Calculated properties

crystal; space group; method; shear modulus [GPa]; Young's modulus [GPa]
TaNi3CuZn2Ga; No. 129; r2SCAN meta-GGA; 52.7; 144